Calculated properties

Within r2SCAN+rVV10//rev-vdW-DF2, the reaction CuI* + Al* → AlI* + Cu* on Al/Cu-terminated η2-CuAl(001) (axes b < c < a) (remark: this method puts whole depositions too far uphill) is found to have a reaction energy with each species adsorbed separately of 0.59 eV.